Computed values

Calculations on the fluorine–vacancy complex (F_{O}–Vac_{O}) in alpha-quartz silicon(IV) oxide (net spin 1 μB at charge 0 and 0 μB at charge -1, in a metastable form at charge 0) with DD-r2SCAN (remark: it has rearranged away from the named sites; one vibration describes it poorly; such values missed their lab check) yield an electron–phonon coupling strength (Huang–Rhys factor) in charge state 0, from the geometry of charge state -1 of 110, a ħΩ (charge 0, 0/-1 configuration coordinate) of 22 meV, an electron–phonon coupling strength (Huang–Rhys factor) in charge state -1, from the geometry of charge state 0 of 92, a ħΩ (charge -1, 0/-1 configuration coordinate) of 36 meV, a PL FWHM (0 K, electron capture, initial charge 0) of 0.55 eV and a full width at half maximum of the emission band at 0 K for hole capture at charge -1 of 0.67 eV.